Computed values

Task: estimate the r2SCAN meta-GGA result for the strontium beryllium aluminum oxide Sr₂Be₃Al₂O₈ in Pmn2₁.
Answer: density ρ 3.87 g/cm^3, decomposition energy ΔEd (compound minus competing phases) 104 meV per atom and E_coh 6.04 eV per atom

Q: What does r2SCAN meta-GGA give for Na3Li2NbO4(O2) in C2/c?
A: The density ρ is 3.06 g/cm^3, the decomposition energy ΔEd (compound minus competing phases) is 93 meV per atom and the E_coh is 4.53 eV per atom.

Task: estimate the r2SCAN meta-GGA result for the Ti-Rh-Sn-Bi compound TiRh₄SnBi₂ in I4/mmm.
Answer: density ρ 11.56 g/cm^3, decomposition energy ΔEd (compound minus competing phases) 216 meV per atom, E_coh 4.61 eV per atom and D(EF) 0.53 per eV per atom

Task: estimate the r2SCAN meta-GGA result for Co₄Al₂CAs in P4mm.
Answer: density ρ 6.79 g/cm^3, decomposition energy ΔEd (compound minus competing phases) 346 meV per atom, E_coh 4.55 eV per atom and D(EF) 0.37 per eV per atom

Task: estimate the r2SCAN meta-GGA result for CuNbF8 in P2/c.
Answer: density ρ 3.85 g/cm^3, decomposition energy ΔEd (compound minus competing phases) 25 meV per atom and E_coh 4.38 eV per atom

Task: estimate the HSEsol result for Ag₈In₈AsTe₇S₇I in P1 (spin-paired calculation).
Answer: density ρ 5.67 g/cm^3

Task: estimate the r2SCAN meta-GGA result for the rhodium iridium phosphide RhIrP in F4̄3m.
Answer: density ρ 12.84 g/cm^3, decomposition energy ΔEd (compound minus competing phases) -5 meV per atom, E_coh 5.96 eV per atom and D(EF) 0.27 per eV per atom

Q: What does r2SCAN meta-GGA give for ZnSi₄N₄ in P2₁/c?
A: The density ρ is 3.13 g/cm^3, the decomposition energy ΔEd (compound minus competing phases) is 261 meV per atom and the E_coh is 5.10 eV per atom.

Task: estimate the r2SCAN+rVV10 result for Tl2HfO3 in Cmcm.
Answer: density ρ 9.65 g/cm^3, decomposition energy ΔEd (compound minus competing phases) 159 meV per atom and E_coh 5.44 eV per atom

In experiments on GdN (Fm-3m), the density is 9.1 g/cm³ (NaCl type).
Task: estimate the r2SCAN meta-GGA result for the gadolinium nitride GdN in Fm3̄m.
Answer: density ρ 9.24 g/cm^3, decomposition energy ΔEd (compound minus competing phases) -497 meV per atom, E_coh 6.18 eV per atom and D(EF) 0.03 per eV per atom

Q: What does r2SCAN meta-GGA give for Sc₅Pd₄Pt₅ZnSn₄ in Imm2?
A: The density ρ is 10.59 g/cm^3, the E_coh is 5.12 eV per atom and the D(EF) is 0.43 per eV per atom.

Task: estimate the r2SCAN+rVV10 result for VSb₃O₆(SO₄)₄ in P1.
Answer: density ρ 4.13 g/cm^3, decomposition energy ΔEd (compound minus competing phases) 11 meV per atom and E_coh 4.44 eV per atom

Task: estimate the r2SCAN meta-GGA result for Sc3Nb6C8 in P-31m.
Answer: density ρ 6.25 g/cm^3, decomposition energy ΔEd (compound minus competing phases) 75 meV per atom, E_coh 7.25 eV per atom and D(EF) 0.36 per eV per atom

Task: estimate the r2SCAN meta-GGA result for the niobium antimonide NbSb in P6₃/mmc.
Answer: density ρ 8.42 g/cm^3, decomposition energy ΔEd (compound minus competing phases) 157 meV per atom, E_coh 4.69 eV per atom and D(EF) 0.42 per eV per atom

Q: What does r2SCAN+rVV10 give for Al₃SbP₂ in P4̄2₁m?
A: The density ρ is 3.19 g/cm^3, the decomposition energy ΔEd (compound minus competing phases) is 49 meV per atom and the E_coh is 4.04 eV per atom.

In the lab, ReSi (P213) shows a density of 13.08 g/cm³ (cubic).
Q: What does DFT (PBEsol) give for the rhenium silicide ReSi in P2₁3?
A: The density ρ is 13.21 g/cm^3, the decomposition energy ΔEd (compound minus competing phases) is 50 meV per atom and the D(EF) is 0.65 per eV per atom.

Task: estimate the r2SCAN meta-GGA result for the zinc beryllium telluride ZnBe₄Te₅ in I4̄.
Answer: density ρ 5.17 g/cm^3 and E_coh 3.28 eV per atom

Task: estimate the DFT (PBEsol) result for CaScHf₂ON₃ in P4/nmm.
Answer: density ρ 8.85 g/cm^3, decomposition energy ΔEd (compound minus competing phases) 46 meV per atom and D(EF) 0.18 per eV per atom

Q: What does r2SCAN+rVV10 give for the Cs-Ru-Au-Ga compound CsRu₂Au₂Ga₄ in I4/mmm?
A: The density ρ is 9.01 g/cm^3, the decomposition energy ΔEd (compound minus competing phases) is 209 meV per atom, the E_coh is 3.94 eV per atom and the D(EF) is 0.48 per eV per atom.

Task: estimate the DFT (PBEsol) result for MgAl2Si10O24 in P1.
Answer: density ρ 1.53 g/cm^3 and decomposition energy ΔEd (compound minus competing phases) 81 meV per atom

Task: estimate the r2SCAN meta-GGA result for the vanadium molybdenum selenide VMo₆Se₈ in P1.
Answer: density ρ 6.64 g/cm^3, decomposition energy ΔEd (compound minus competing phases) 25 meV per atom, E_coh 4.55 eV per atom and D(EF) 0.22 per eV per atom

Task: estimate the r2SCAN meta-GGA result for the hafnium titanium molybdenum carbide HfTi₂Mo₃C₆ in P6₃22.
Answer: density ρ 8.38 g/cm^3, decomposition energy ΔEd (compound minus competing phases) 14 meV per atom, E_coh 7.15 eV per atom and D(EF) 0.05 per eV per atom

Task: estimate the r2SCAN+rVV10 result for the palladium scandium telluride Pd₂ScTe₄ in P3̄m1.
Answer: density ρ 7.68 g/cm^3, decomposition energy ΔEd (compound minus competing phases) 90 meV per atom, E_coh 3.94 eV per atom and D(EF) 0.53 per eV per atom

Task: estimate the r2SCAN meta-GGA result for the indium aluminum nitride In₂AlN₃ in Cmc2₁.
Answer: density ρ 6.08 g/cm^3, decomposition energy ΔEd (compound minus competing phases) 12 meV per atom and E_coh 4.39 eV per atom

Task: estimate the r2SCAN+U result for the magnesium iron chromium oxide Mg₁₄FeCrO₁₆ in Pmmm.
Answer: density ρ 3.86 g/cm^3 and decomposition energy ΔEd (compound minus competing phases) 58 meV per atom

Task: estimate the r2SCAN meta-GGA result for the Ba-Mg compound Ba₂Mg₁₇ in R3̄m.
Answer: density ρ 2.26 g/cm^3, decomposition energy ΔEd (compound minus competing phases) -7 meV per atom, E_coh 1.81 eV per atom and D(EF) 0.51 per eV per atom

Task: estimate the r2SCAN+rVV10 result for CsZr₂OTe₂ in P4/mmm.
Answer: density ρ 5.82 g/cm^3, decomposition energy ΔEd (compound minus competing phases) 25 meV per atom, E_coh 5.22 eV per atom and D(EF) 0.24 per eV per atom

Experiment gives Ag2CdGeS4 (orthorhombic, Pmn2_1, Pmn21) a density of 4.8334 g/cm³ (X-ray density).
Task: estimate the r2SCAN+rVV10 result for Ag₂CdGeS₄ in I4̄.
Answer: density ρ 4.84 g/cm^3, decomposition energy ΔEd (compound minus competing phases) 5 meV per atom and E_coh 3.43 eV per atom

Experiment gives Zn2GeO4 (R-3) a density of 4.82 g/cm³ (hexagonal).
Q: What does r2SCAN+rVV10 give for rhombohedral Zn₂GeO₄?
A: The density ρ is 4.80 g/cm^3, the decomposition energy ΔEd (compound minus competing phases) is 47 meV per atom and the E_coh is 4.43 eV per atom.

Q: What does r2SCAN+U give for LaCuO3 in Pm-3m?
A: The density ρ is 7.32 g/cm^3 and the decomposition energy ΔEd (compound minus competing phases) is 37 meV per atom.

Q: What does r2SCAN+rVV10 give for the calcium tin fluoride CaSnF₆ in P4₂/mcm?
A: The density ρ is 4.32 g/cm^3, the decomposition energy ΔEd (compound minus competing phases) is -78 meV per atom and the E_coh is 4.70 eV per atom.

Q: What does r2SCAN meta-GGA give for K3VO4 in P213?
A: The density ρ is 2.73 g/cm^3, the decomposition energy ΔEd (compound minus competing phases) is 17 meV per atom and the E_coh is 4.68 eV per atom.